DFT results

Task: estimate the r2SCAN+rVV10 result for tetragonal Ba$_{2}$ZnN$_{2}$(110) covered by fcc Al(111), lattice match 4.
Answer: minimum interfacial distance 1.91 Å and interface dipole Δ 2.05 eV

Q: What does r2SCAN+rVV10 give for tetragonal Sr$_{2}$ZnN$_{2}$(001) covered by orthorhombic Sb$_{2}$S$_{3}$(100)?
A: The W$_{sep}$ is 0.537 J m-2, the minimum interfacial distance is 3.14 Å and the interface dipole Δ is 2.32 eV.

Task: estimate the r2SCAN+rVV10 with HSE06 band edges result for the cubic PrN(100)/tetragonal CuGaS$_{2}$(101) interface (remark: 4f levels left out).
Answer: valence band lineup (film measured from the substrate) 1.37 eV and conduction band lineup (film measured from the substrate) -0.391 eV

Task: estimate the r2SCAN+rVV10 with HSE06 band edges result for 1L-SnSe$_{2}$/1L-ZrNCl (remark: this method failed a lab check: barrier for holes).
Answer: valence band lineup (bottom layer measured from the top layer) -0.901 eV

Task: estimate the r2SCAN+rVV10 with HSE06 band edges result for P-3m1 MgCl2(0001) on Fd-3m Si(110).
Answer: valence band lineup (film measured from the substrate) -3.74 eV and conduction band lineup (film measured from the substrate) 2.14 eV

Task: estimate the r2SCAN+rVV10 with HSE06 band edges result for the orthorhombic Sr$_{3}$P$_{4}$(110)/tetragonal CuInS$_{2}$(110) interface.
Answer: valence band lineup (film measured from the substrate) 0.303 eV and conduction band lineup (film measured from the substrate) 0.615 eV

Task: estimate the r2SCAN+rVV10 result for P-43m Cu3VSe4(110) on F-43m GaAs(110).
Answer: W$_{sep}$ 0.794 J m-2, minimum interfacial distance 2.30 Å and interface dipole Δ -0.234 eV

Task: estimate the r2SCAN+rVV10 result for orthorhombic BaTiO$_{3}$(100) covered by tetragonal AlInP$_{2}$(001) [zincblende (100)], lattice match 3.
Answer: W$_{sep}$ 1.25 J m-2, minimum interfacial distance 2.11 Å and interface dipole Δ -0.248 eV

Q: What does HSE06 give for Ca3AsCl3 [Pm-3m]?
A: The computed band gap is 2.76 eV.

Q: What does r2SCAN+rVV10 with HSE06 band edges give for tetragonal TaP(101)/orthorhombic Ca$_{3}$GeO(110) (remark: this method failed a lab check: a barrier's change between two metals on one substrate)?
A: The E$_{c}$ − E$_{F}$ at the interface is 0.404 eV and the E$_{F}$ − E$_{v}$ at the interface is 0.206 eV.

Task: estimate the r2SCAN+rVV10 result for Mo$_{3}$Te$_{4}$ [R$\bar{3}$, no. 148] (partner: MgO(001)).
Answer: r2SCAN+rVV10 work of adhesion to MgO(001) 0.31 J m-2, r2SCAN+rVV10 wetting ratio with MgO(001) 0.36 and γ$_{int}$ with MgO(001) (r2SCAN+rVV10) 1.39 J m-2

Task: estimate the r2SCAN+rVV10 result for orthorhombic PtGe$_{2}$(110) covered by hexagonal Hf(0001).
Answer: W$_{sep}$ 3.32 J m-2, minimum interfacial distance 2.63 Å and contact potential difference 0.106 eV

Task: estimate the HSE06 result for In2SbP [I-42d].
Answer: computed minimum direct band gap 0.76 eV and computed electronic band gap E$_{g}$ with SOC included 0.64 eV

Task: estimate the r2SCAN+rVV10 result for CoSi$_{2}$(110)/single-layer WSSe (Se side down).
Answer: unrelaxed work of adhesion 0.508 J m-2, interfacial spacing 3.02 Å, work function Φ of the contact 5.04 eV and vacuum level (VL) shift due to the added sheet 0.000538 eV

Q: What does r2SCAN give for Er3Si5 on ZnS(110)?
A: The interface energy is 0.0826 J m-2.

Q: What does r2SCAN+rVV10 give for orthorhombic CaAg(010) covered by hexagonal Zr$_{3}$Al$_{3}$C$_{5}$(0001), lattice match 4?
A: The W$_{sep}$ is 1.76 J m-2, the minimum interfacial distance is 2.44 Å and the contact potential difference is 1.81 eV.

Task: estimate the r2SCAN+rVV10 with HSE06 band edges result for the ferroelectric orthorhombic HfO$_{2}$(100)/c-BN(100) interface, lattice match 2.
Answer: valence band lineup (film measured from the substrate) -1.59 eV and conduction band lineup (film measured from the substrate) -1.34 eV

Q: What does r2SCAN+rVV10 with HSE06 band edges give for Fm-3m Au(110) on P63/mmc YCuO2(11-22), fit 3 (remark: this method failed a lab check: a barrier's change between two metals on one substrate)?
A: The E$_{c}$ − E$_{F}$ at the interface is 2.47 eV and the E$_{F}$ − E$_{v}$ at the interface is 1.46 eV.

Q: What does r2SCAN+rVV10 with HSE06 band edges give for the tetragonal TmOI(001)/monoclinic Ta$_{2}$O$_{5}$(110) interface (remark: 4f levels left out)?
A: The valence band lineup (film measured from the substrate) is 0.278 eV and the conduction band lineup (film measured from the substrate) is -0.395 eV.

Task: estimate the r2SCAN+rVV10 result for α-Ti$_{3}$AlC$_{2}$(0001) covered by fcc Al(111).
Answer: W$_{sep}$ 3.64 J m-2, minimum interfacial distance 2.68 Å and contact potential difference -0.712 eV

Task: estimate the r2SCAN result for Ti$_{3}$GeO$_{8}$ [C222, no. 21].
Answer: incompressibility 200 GPa

Q: What does r2SCAN+rVV10 give for cubic GaAs(111)A covered by hexagonal BaAgSb(0001), lattice match 2?
A: The W$_{sep}$ is 0.872 J m-2, the minimum interfacial distance is 2.63 Å and the interface dipole Δ is -3.02 eV.

Measurements on Pt on HfO2 find a Schottky barrier for holes of 2.8 eV (film, valence band top relative to Pt Fermi level, XPS).
Task: estimate the r2SCAN with HSE06 band edges result for a film of Pt on a-HfO$_{2}$ (remark: a learned potential made the glass; doubtful).
Answer: E$_{F}$ − E$_{v}$ at the interface 2.77 eV

Task: estimate the r2SCAN result for a KCaAl$_{2}$F$_{9}$(110) slab [C222$_{1}$, no. 20].
Answer: surface formation energy 0.72 J m-2

Q: What does r2SCAN+rVV10 with HSE06 band edges give for Fm-3m Pt(100) on P63/mmc YCuO2(11-22) (remark: this method failed a lab check: a barrier's change between two metals on one substrate)?
A: The E$_{c}$ − E$_{F}$ at the interface is 2.88 eV and the E$_{F}$ − E$_{v}$ at the interface is 1.05 eV.

Task: estimate the HSE06 + spin-orbit coupling result for In0.1875Ga0.8125Sb/AlAs0.125Sb0.875 on In0.1875Ga0.8125Sb(001).
Answer: conduction band lineup (second layer measured from the first layer) 0.543 eV, valence band lineup (first layer measured from the second layer) 0.464 eV, computed E$_{g}$(first layer) 0.372 eV and computed E$_{g}$(second layer) 1.38 eV

Q: What does r2SCAN+rVV10 give for the Cd(0001)/BeAl$_{2}$O$_{4}$(100) (olivine type) interface (remark: this method failed a lab check: a work of adhesion's change between two substrates)?
A: The W$_{sep}$ is 1.18 J m-2.

Task: estimate the r2SCAN+rVV10 result for the Ag(001)/PbWO$_{4}$(101) (scheelite type) interface.
Answer: interfacial separation 2.38 Å

In experiments on ZnSiAs2 (I-42d), the formation enthalpy is -92.9 kJ/mol.
Q: What does r2SCAN give for chalcopyrite zinc silicon diarsenide?
A: The ΔH$_{f}$ is -0.28 eV/atom.

Q: What does r2SCAN+rVV10 give for hexagonal CaP(10$\bar{1}$0) covered by orthorhombic CaZrO$_{3}$(001)?
A: The W$_{sep}$ is 1.82 J m-2, the minimum interfacial distance is 2.25 Å and the interface dipole Δ is 0.557 eV.

Q: What does a dielectric-dependent hybrid + spin-orbit coupling give for the β-Al$_{1.25}$In$_{0.25}$Ga$_{0.5}$O$_{3}$/β-Al$_{1.25}$Ga$_{0.75}$O$_{3}$ interface on β-Al$_{1.25}$Ga$_{0.75}$O$_{3}$($\bar{2}$01)?
A: The conduction band lineup (second layer measured from the first layer) is 0.324 eV, the computed E$_{g}$(first layer) is 6.08 eV and the computed E$_{g}$(second layer) is 6.70 eV.

Q: What does r2SCAN+rVV10 with HSE06 band edges give for Ir(110)/single-layer MoTe$_{2}$ (remark: this method failed a lab check: a barrier's change between two contacts, against spectra)?
A: The E$_{c}$ − E$_{F}$ at the interface is 0.752 eV and the E$_{F}$ − E$_{v}$ at the interface is 0.624 eV.